Computed values

compound  symmetry  method  lowest optical phonon at the zone centre (negative if imaginary) [cm⁻¹]
Ca2MgN2  C2/m  DFT (r2SCAN)  147.7